First-principles data

hydroxylated α-Al2O3(0001) surface with 15.3 bridging OH groups per nm², adsorbed product of the step O-H* + [Cu(iPr-amd)]2 → O-Cu2(iPr-amd)* + HiPr-amd (iPr-amd = N,N'-diisopropylacetamidinato), 0.73 nm⁻² coverage | r2SCAN on r2SCAN+rVV10 geometries (remark: the product may have lower forms) | adsorbate-induced vacuum level shift relative to the adsorbate-free surface: -0.17 eV
clean p(2×2)-reconstructed Si(100) surface with asymmetric dimers, band of the Si-Cl stretch of Cl bonded to Si (one mode per cell) at the reacting site after the step HfCl4 → HfCl3* + Cl*, A_cell = 1.2 nm² | rev-vdW-DF2 (remark: the product may have lower forms) | d_avg of the bonds involved in the stretching mode: 2.095 Å
MgO, nitrogen dopant on an oxygen site next to a nitrogen dopant on an oxygen site (NO–NO), Q = +2, S = 1, pseudo-D2h symmetry | PBEsol on HSE06 geometries (remark: such values missed their lab check; not corrected for spin contamination; values under 150 MHz may be the supercell's) | DSS: 20036 MHz | magnitude of the zero-field splitting parameter E (spin-spin contribution only): 26 MHz
[Sc(C2H4NO2)(OH)(H2O)4]⁺ cation in water, pentagonal bipyramidal, singlet, ligand bound by 1 amine N and 1 carboxyl O; ligand, in any protonation state: glycinate | ωB97M-V/SMD//B3LYP-D4 with no outer waters | partial charge on Sc from IAO population analysis: 1.37 e | IAO charge on the glycinate ligand: -0.51 e | average H2O ligand charge (IAO): 0.16 e | net IAO charge on coordinated hydroxide: -0.50 e | intrinsic atomic orbital (IAO) charge of the most positive hydrogen: 0.437 e
non-crystalline HfO2 layer over a non-crystalline In2O3 underlayer, O atom (bonded to 1 S at 1.64 Å and 2 Hf at 2.10 to 2.29 Å; bonded to the added S; 1.7 Å into the amorphous HfO2 from the interface) at an O vacancy with added S (charge +2; 2.6 Å into the amorphous HfO2 from the interface) in a stack | r2SCAN ΔSCF on HSE06 geometries (remark: atoms' shifts narrowly missed their lab check; one small model of the interface; includes a wider rearrangement of the stack; includes this model's interface dipole) | O 1s binding energy shift relative to the average inside the defect-free amorphous In2O3: 2.00 eV
isolated slab with 8 metal-atom layers built from bulk ferroelectric Pca21 Hf0.5Zr0.5O2 in the (011) orientation, alternating hafnium and zirconium planes, polar direction c, 1 by 2 cell of area 75 Å² in which the positive face gains 3 OH⁻ and the negative face gains 3 H⁺ | one-shot HSE06 on r2SCAN+rVV10 orbitals and geometries (remark: not checked against measurements; includes the effect of the field from its faces' net charge; it may have no barrier to the lower form; only metastable) | slab energy in excess of the bulk crystal and free H2O at 0 K, divided by the total area of both surfaces: 0.928 J/m2 | ΔE vs. bulk m-phase (P21/c) and free H2O at 0 K: 337.5 meV per cation
otherwise unpassivated InP(110) surface, reaction C2H5* + H* → C2H6(g) (recombinative desorption) at two top atoms that face each other across a trough (In-C2H5 and P-H), lateral cell area of 1.47 nm² | r2SCAN+rVV10 | Bader partial charge of the reacting indium atom at the transition state: 0.97 e | Bader partial charge of the reacting phosphorus atom at the transition state: -0.76 e | Bader partial charge of the reacting hydrogen atom at the transition state: 0.11 e | Bader partial charge of the reacting carbon atom at the transition state: -0.38 e
one In adatom on adsorbate-free wurtzite ZnO(10-10) | transition-state theory on HSE06//r2SCAN+rVV10 with r2SCAN+rVV10's prefactor (remark: the same calculation in r2SCAN+rVV10 missed its lab check on barriers; the program warned about an electronic state) | single-path hopping rate in the most favourable direction at 25 °C: 1.2e+10 s⁻¹ | single-path hopping rate in the most favourable direction at 100 °C: 3.2e+10 s⁻¹